First-principles data

With DFT (r2SCAN), we obtain for tetragonal LuSBr (P4/nmm, No. 129) an optical dielectric constant calculated with r2SCAN of 4.85.